Simulation summary

We ran LAK on ordered Sn0.3Si0.7 in I-4m2, no. 119 (at 0.5 GPa) and found that its DOS near E_F (about ±0.2 eV) is 0.085 states/eV per atom.